Relaxed structures from a DFT study of Si on P's site at the perfect screw dislocation in InP (F-43m)

They can include metastable forms and reference structures, such as a clean host or a free molecule. Learned potentials proposed many of the starting structures, and made any amorphous part.

The defect in the dipole's cell (In288P287Si, charge -1), relaxed in r2SCAN:
576
Lattice="22.1075 -20.4519 2.0873 21.4886 20.4519 -2.0897 0 0 16.707" pbc="T T T"
In 31.32 10.641 -1.024
P 14.402 9.719 -0.794
P 28.894 9.846 -0.797
In 14.391 7.164 -0.703
P 26.492 6.429 -0.605
P 21.649 9.804 -0.568
In 16.807 10.59 -0.635
In 24.059 10.677 -0.612
P 16.807 13.146 -0.601
In 26.463 14.108 -0.637
P 19.252 6.375 -0.543
In 21.658 7.247 -0.522
P 24.052 13.235 -0.539
In 19.21 14.022 -0.508
In 19.281 3.822 -0.383
P 19.189 16.574 -0.344
In 21.587 17.461 -0.323
In 42.377 0.419 0.029
P 21.5 20.004 -0.022
In 6.022 0.501 0.11
In 31.262 0.559 0.183
P 26.761 -3.787 0.41
In 14.702 -3.078 0.411
P 5.916 3.038 0.418
In 29.169 -2.914 0.508
In 37.412 3.751 0.451
P 35.01 2.826 0.634
P 12.348 -4.048 0.735
In 8.322 3.853 0.681
In 12.289 -6.567 0.817
P 8.328 6.419 0.784
P 31.634 -7.215 0.86
In 32.554 7.228 0.92
P 10.754 9.779 1.02
P 32.549 9.791 1.029
In 10.744 7.213 1.132
P 9.839 -7.251 1.183
In 34.028 -6.371 1.237
P 33.994 -3.777 1.339
In 30.123 3.965 1.324
P 30.114 6.497 1.251
In 13.174 10.587 1.251
In 27.693 10.699 1.324
P 13.229 2.89 1.378
P 15.616 6.338 1.421
P 27.697 13.262 1.414
P 11.15 -0.614 1.517
In 18.025 7.201 1.53
In 25.282 7.28 1.488
P 18.021 9.759 1.469
P 25.279 9.839 1.463
In 20.428 10.632 1.522
In 15.583 14.001 1.471
P 4.946 -3.786 1.645
In 36.433 -3.031 1.638
In 7.344 -2.876 1.562
P 27.74 3.019 1.628
In 15.626 3.779 1.583
P 22.875 6.405 1.572
P 20.419 13.188 1.579
In 22.825 14.062 1.569
P 20.494 2.966 1.736
In 22.894 3.848 1.728
P 22.793 16.614 1.748
P 36.256 -0.486 1.978
In 13.459 0.382 2
In 27.704 0.455 1.973
P 18.199 -0.465 2.11
P 25.333 -0.416 2.06
In 2.39 0.449 2.09
In 20.592 0.42 2.058
In 38.695 0.389 2.089
P 7.239 -0.356 2.175
P 20.809 -17.491 2.406
In 23.214 -16.606 2.424
P 23.099 -3.84 2.389
In 18.285 -3.017 2.383
In 25.497 -2.955 2.444
P 15.885 -3.897 2.524
P 38.652 2.926 2.505
In 4.717 3.88 2.526
P 23.184 -14.07 2.567
In 18.335 -13.252 2.596
In 25.575 -13.164 2.646
In 20.74 -9.839 2.593
P 20.713 -7.26 2.577
In 23.124 -6.404 2.555
P 15.919 -14.138 2.712
P 18.308 -10.694 2.689
P 25.616 -10.605 2.674
P 28.01 -7.177 2.723
In 15.901 -6.455 2.662
P 30.466 -3.753 2.709
In 11.039 -3.022 2.694
In 28.007 -9.741 2.825
P 9.553 3.126 2.842
In 33.785 3.769 2.832
In 13.487 -9.861 2.883
P 13.491 -7.304 2.92
In 30.425 -6.329 2.908
P 33.781 6.338 2.953
In 9.487 0.59 3.087
In 31.283 0.586 3.136
In 31.329 10.668 3.154
P 35.287 -7.308 3.303
In 8.629 -6.333 3.315
P 11.984 6.347 3.271
P 31.349 3.121 3.385
In 11.988 3.776 3.392
In 28.904 7.293 3.384
P 14.385 9.762 3.387
P 28.905 9.852 3.391
P 8.664 -3.759 3.514
In 32.836 -3.018 3.529
In 14.393 7.199 3.476
In 16.799 10.606 3.541
In 26.461 14.095 3.532
P 19.243 6.357 3.634
P 26.495 6.438 3.572
P 21.646 9.793 3.607
In 24.055 10.666 3.564
P 16.792 13.165 3.574
P 24.051 13.223 3.635
P 37.683 -3.896 3.699
P 16.852 2.92 3.718
In 26.517 3.881 3.7
In 21.65 7.235 3.653
In 19.199 14.035 3.671
In 3.707 -2.954 3.78
In 40.081 -3.015 3.839
P 24.117 3.005 3.829
In 19.261 3.799 3.797
P 19.169 16.59 3.837
In 21.571 17.474 3.86
P 29.035 -0.358 4.048
P 40.001 -0.467 4.113
In 16.893 0.382 4.134
In 24.183 0.458 4.139
P 14.454 -0.489 4.246
P 3.54 -0.424 4.169
P 21.807 -0.441 4.159
In 35.259 0.384 4.225
In 42.393 0.425 4.164
P 21.464 20.019 4.166
In 5.909 0.456 4.252
P 24.432 -17.465 4.492
In 19.575 -16.641 4.513
P 19.492 -3.859 4.488
In 21.895 -2.991 4.457
In 21.968 -13.201 4.648
In 19.517 -6.416 4.646
P 26.739 -3.787 4.581
In 14.635 -3.035 4.584
P 5.945 3.017 4.598
In 37.431 3.782 4.646
P 19.555 -14.087 4.674
P 26.802 -14.019 4.739
P 21.944 -10.645 4.72
In 24.358 -9.79 4.734
P 17.113 -7.301 4.742
P 24.355 -7.224 4.67
In 29.136 -2.881 4.659
P 32.95 -0.612 4.706
In 14.712 -13.283 4.834
In 17.104 -9.861 4.774
In 26.762 -6.35 4.772
P 35.031 2.892 4.847
In 29.207 -13.169 4.929
P 14.698 -10.729 4.936
P 29.223 -10.614 4.928
P 12.193 -3.779 4.884
In 8.325 3.964 4.906
P 31.639 -7.249 5.041
In 12.233 -6.375 4.985
P 8.318 6.496 4.977
In 32.544 7.211 5.088
In 31.637 -9.808 5.159
P 10.759 9.79 5.204
P 32.538 9.777 5.201
In 10.754 7.228 5.308
P 9.832 -7.216 5.364
In 34.084 -6.564 5.406
P 30.125 6.415 5.438
P 34.147 -4.046 5.488
In 30.123 3.848 5.544
In 13.176 10.595 5.471
In 27.678 10.701 5.498
P 13.213 2.827 5.59
P 15.609 6.316 5.59
P 18.02 9.755 5.636
P 25.271 9.83 5.642
P 27.677 13.255 5.596
In 7.367 -2.923 5.714
P 22.869 6.405 5.748
In 18.018 7.194 5.703
In 25.276 7.272 5.667
In 20.428 10.631 5.694
P 20.424 13.189 5.746
In 15.582 13.993 5.668
In 22.832 14.068 5.74
P 4.956 -3.806 5.814
In 36.498 -3.074 5.813
P 27.714 3.036 5.806
In 15.612 3.75 5.768
P 20.496 2.966 5.908
In 22.896 3.851 5.899
P 22.808 16.623 5.911
In 9.462 0.553 6.039
In 27.819 0.496 6.114
P 18.19 -0.471 6.208
P 36.57 -0.534 6.18
P 25.419 -0.398 6.238
In 20.576 0.417 6.196
P 7.124 -0.418 6.303
In 38.902 0.405 6.271
In 2.371 0.457 6.298
In 13.354 0.343 6.433
In 18.263 -3.016 6.546
P 20.806 -17.485 6.575
In 23.207 -16.602 6.584
P 23.114 -3.829 6.576
In 25.515 -2.939 6.631
P 23.182 -14.049 6.737
P 20.728 -7.257 6.744
In 23.139 -6.391 6.744
P 15.868 -3.907 6.657
P 38.689 2.93 6.678
In 4.714 3.878 6.675
In 18.343 -13.243 6.781
In 25.588 -13.175 6.822
P 25.583 -10.618 6.845
In 20.743 -9.819 6.799
In 15.888 -6.463 6.823
P 30.411 -3.798 6.848
P 15.93 -14.113 6.903
P 18.327 -10.685 6.854
P 27.987 -7.206 6.891
In 13.471 -9.867 7.024
In 27.993 -9.767 6.986
P 13.473 -7.308 7.018
P 32.949 -0.614 6.968
P 9.543 2.985 6.972
In 33.741 3.781 7.035
In 30.4 -6.358 7.069
In 11.043 -3.129 7.126
P 33.768 6.348 7.134
In 31.313 10.642 7.33
In 32.839 -3.131 7.45
P 11.971 6.339 7.444
In 8.606 -6.354 7.507
In 11.94 3.774 7.543
In 28.893 7.294 7.53
P 35.278 -7.301 7.562
P 11.15 -0.614 7.609
P 31.342 2.99 7.608
P 14.406 9.719 7.559
P 28.889 9.845 7.557
P 8.614 -3.796 7.729
P 26.49 6.427 7.749
In 14.393 7.163 7.651
In 16.81 10.59 7.718
In 24.059 10.677 7.741
In 26.462 14.108 7.716
P 19.252 6.377 7.811
In 21.658 7.248 7.831
P 21.649 9.805 7.785
P 16.808 13.146 7.751
P 24.052 13.235 7.814
In 19.21 14.023 7.845
P 37.672 -3.906 7.922
In 3.723 -2.939 7.945
P 16.883 2.94 7.9
In 26.508 3.87 7.904
In 40.067 -3.02 8.037
P 24.105 3.001 8.005
In 19.281 3.824 7.97
P 19.19 16.575 8.008
In 21.587 17.462 8.029
In 35.153 0.345 8.144
P 3.626 -0.404 8.337
P 21.77 -0.436 8.324
P 28.92 -0.416 8.274
In 17.097 0.413 8.307
In 24.165 0.451 8.282
P 21.5 20.005 8.33
P 14.768 -0.531 8.399
P 39.995 -0.478 8.374
In 42.378 0.424 8.382
In 6.025 0.499 8.463
In 31.259 0.553 8.537
In 21.876 -2.986 8.63
P 24.419 -17.449 8.661
In 19.597 -16.626 8.696
P 19.472 -3.861 8.653
In 21.974 -13.207 8.835
In 19.507 -6.42 8.82
P 26.75 -3.803 8.763
In 14.697 -3.073 8.765
P 5.919 3.036 8.772
In 37.415 3.752 8.805
P 19.564 -14.077 8.855
P 26.806 -14.017 8.918
P 21.96 -10.652 8.882
In 17.104 -9.852 8.949
In 24.369 -9.786 8.926
P 17.095 -7.289 8.916
P 24.358 -7.226 8.854
In 29.161 -2.924 8.861
In 14.699 -13.259 9.017
In 26.766 -6.36 8.953
P 35.013 2.828 8.986
In 8.326 3.85 9.035
In 29.206 -13.146 9.138
P 14.683 -10.694 9.105
P 29.216 -10.591 9.11
P 12.345 -4.047 9.089
P 8.331 6.416 9.139
P 31.631 -7.217 9.214
In 12.283 -6.565 9.171
In 31.64 -9.786 9.336
In 32.553 7.228 9.274
P 10.758 9.777 9.37
P 32.542 9.79 9.381
P 9.835 -7.251 9.537
In 10.746 7.212 9.486
In 34.027 -6.372 9.591
P 30.113 6.495 9.604
In 13.177 10.586 9.604
P 33.992 -3.778 9.692
P 13.229 2.891 9.733
In 30.123 3.963 9.677
In 27.691 10.7 9.678
P 15.617 6.339 9.776
In 25.282 7.28 9.842
P 18.022 9.76 9.822
P 25.277 9.839 9.817
P 27.696 13.263 9.768
In 15.583 13.999 9.824
In 7.344 -2.876 9.916
P 11.15 -0.613 9.872
In 15.626 3.78 9.938
P 22.874 6.406 9.925
In 18.026 7.202 9.884
In 20.429 10.632 9.875
P 20.419 13.188 9.932
In 22.825 14.064 9.923
P 4.946 -3.785 9.998
In 36.432 -3.031 9.992
P 27.74 3.017 9.981
P 20.494 2.967 10.089
In 22.894 3.848 10.081
P 22.793 16.615 10.1
P 36.255 -0.486 10.331
In 27.704 0.453 10.326
P 25.332 -0.419 10.414
In 13.458 0.383 10.355
In 20.592 0.421 10.412
In 38.694 0.389 10.444
In 2.39 0.451 10.434
P 18.197 -0.459 10.461
P 7.238 -0.356 10.53
P 23.098 -3.84 10.744
In 18.279 -3.008 10.735
P 20.81 -17.483 10.761
In 23.212 -16.594 10.769
In 25.498 -2.957 10.8
P 23.181 -14.043 10.922
P 20.72 -7.264 10.91
In 23.13 -6.398 10.926
P 15.881 -3.892 10.876
P 38.652 2.926 10.86
In 4.718 3.881 10.877
In 18.335 -13.256 10.965
In 25.588 -13.173 11.001
P 18.322 -10.697 11.02
P 25.589 -10.613 11.029
In 20.738 -9.827 10.964
In 15.893 -6.45 11.018
In 11.038 -3.02 11.05
P 15.92 -14.136 11.065
P 28.002 -7.18 11.078
P 30.461 -3.757 11.062
In 13.477 -9.859 11.235
In 27.995 -9.742 11.17
P 9.552 3.126 11.197
In 33.786 3.769 11.185
P 13.485 -7.303 11.273
In 30.422 -6.332 11.261
P 33.782 6.338 11.305
In 9.486 0.59 11.442
In 31.282 0.585 11.489
In 31.329 10.668 11.509
P 11.984 6.347 11.627
P 35.288 -7.309 11.655
In 8.627 -6.332 11.67
P 31.349 3.121 11.737
In 11.987 3.776 11.747
In 28.904 7.293 11.737
P 14.385 9.762 11.74
P 28.905 9.852 11.745
In 14.392 7.198 11.831
P 8.663 -3.758 11.869
In 32.833 -3.02 11.882
P 26.495 6.438 11.925
In 16.8 10.605 11.895
In 24.055 10.667 11.919
P 16.792 13.164 11.927
In 26.46 14.097 11.886
P 19.243 6.357 11.988
In 21.65 7.236 12.006
P 21.647 9.794 11.961
P 24.051 13.224 11.989
In 19.2 14.033 12.024
P 37.682 -3.898 12.052
In 3.706 -2.95 12.133
P 16.852 2.92 12.073
In 26.518 3.881 12.053
In 40.08 -3.018 12.192
P 24.117 3.005 12.182
In 19.261 3.799 12.15
P 19.169 16.588 12.19
In 21.57 17.473 12.213
P 29.034 -0.358 12.402
P 39.999 -0.471 12.466
P 3.537 -0.419 12.519
P 21.808 -0.441 12.511
In 16.894 0.383 12.49
In 42.391 0.421 12.517
In 24.184 0.458 12.493
P 21.464 20.016 12.519
P 14.455 -0.488 12.601
In 35.257 0.382 12.579
In 5.907 0.459 12.606
P 24.432 -17.463 12.83
P 19.492 -3.859 12.827
In 21.896 -2.99 12.815
In 19.576 -16.641 12.875
P 26.74 -3.786 12.937
In 14.636 -3.035 12.94
P 19.556 -14.086 13.037
In 21.969 -13.201 13.027
P 21.944 -10.644 13.043
P 24.355 -7.223 13.033
In 19.517 -6.413 12.995
In 29.137 -2.881 13.015
P 5.941 3.02 12.953
In 37.429 3.781 13.003
P 26.801 -14.019 13.096
In 17.108 -9.861 13.123
In 24.358 -9.789 13.112
P 17.113 -7.301 13.086
In 26.762 -6.349 13.134
P 32.948 -0.614 13.059
In 14.713 -13.283 13.192
P 12.194 -3.779 13.239
P 35.029 2.89 13.2
In 29.206 -13.167 13.28
P 14.699 -10.729 13.275
P 29.223 -10.613 13.267
In 12.233 -6.374 13.342
In 8.322 3.967 13.259
P 8.314 6.499 13.331
P 31.638 -7.248 13.392
In 32.545 7.212 13.441
In 31.637 -9.808 13.504
P 10.756 9.792 13.553
P 32.544 9.778 13.552
P 9.832 -7.216 13.719
In 10.75 7.23 13.661
In 34.083 -6.566 13.758
P 34.145 -4.049 13.84
P 30.126 6.417 13.791
In 13.174 10.594 13.823
P 13.212 2.827 13.944
In 30.124 3.85 13.897
P 15.608 6.315 13.945
In 27.68 10.701 13.852
P 27.678 13.256 13.949
In 25.277 7.272 14.021
P 18.019 9.755 13.99
P 25.272 9.831 13.995
In 20.428 10.63 14.048
In 15.582 13.991 14.021
In 7.367 -2.921 14.069
In 15.612 3.75 14.123
P 22.869 6.405 14.102
In 18.018 7.194 14.057
P 20.424 13.189 14.101
In 22.832 14.068 14.094
P 4.954 -3.802 14.168
In 36.495 -3.079 14.166
P 27.715 3.039 14.159
P 20.496 2.966 14.261
In 22.897 3.851 14.252
P 22.808 16.623 14.266
In 9.46 0.555 14.395
P 36.565 -0.542 14.533
In 27.82 0.5 14.467
P 18.193 -0.478 14.56
P 25.42 -0.394 14.591
In 20.577 0.416 14.55
In 38.897 0.393 14.624
P 7.122 -0.416 14.656
In 2.371 0.455 14.652
In 13.354 0.343 14.787
P 20.805 -17.494 14.93
In 23.211 -16.613 14.929
P 23.117 -3.827 14.93
In 18.269 -3.025 14.898
P 15.872 -3.911 15.009
In 25.516 -2.935 14.987
P 38.677 2.913 15.033
In 4.707 3.884 15.029
P 23.184 -14.078 15.092
P 20.721 -7.245 15.075
In 23.135 -6.392 15.114
In 18.346 -13.236 15.153
In 25.575 -13.164 15.176
P 18.321 -10.68 15.188
P 25.607 -10.61 15.2
In 20.756 -9.818 15.17
P 27.993 -7.202 15.247
In 15.897 -6.469 15.179
P 30.414 -3.794 15.202
P 15.931 -14.114 15.257
In 28.003 -9.764 15.332
P 32.948 -0.613 15.321
P 9.54 2.988 15.326
In 13.48 -9.869 15.375
P 13.478 -7.309 15.37
In 30.403 -6.355 15.422
In 33.742 3.782 15.388
In 11.044 -3.129 15.48
P 33.768 6.349 15.488
In 32.841 -3.129 15.803
P 11.969 6.341 15.797
P 35.278 -7.302 15.914
In 8.607 -6.353 15.862
In 11.937 3.776 15.896
In 28.894 7.295 15.883
P 11.15 -0.613 15.962
P 31.342 2.994 15.962
P 8.615 -3.795 16.082
P 37.671 -3.909 16.275
In 3.722 -2.938 16.301
P 16.884 2.935 16.254
In 26.509 3.872 16.257
In 40.067 -3.024 16.39
P 24.106 3.003 16.359
In 35.152 0.344 16.497
P 28.924 -0.407 16.627
In 24.165 0.452 16.635
P 39.994 -0.483 16.728
P 3.624 -0.403 16.695
P 21.771 -0.435 16.677
In 17.1 0.406 16.661
P 14.769 -0.534 16.752
P 24.417 -17.454 17.016
P 19.475 -3.866 17.007
In 21.877 -2.986 16.984
In 19.583 -16.64 17.05
P 19.562 -14.107 17.209
In 21.97 -13.186 17.187
Si 21.962 -10.653 17.236
P 24.385 -7.214 17.207
In 19.522 -6.431 17.174
P 26.799 -14.013 17.271
In 17.119 -9.861 17.302
In 24.348 -9.789 17.281
P 17.104 -7.295 17.27
In 26.774 -6.343 17.307
In 14.7 -13.259 17.37
In 29.198 -13.141 17.49
P 14.689 -10.695 17.458
P 29.219 -10.587 17.463
In 31.641 -9.785 17.689
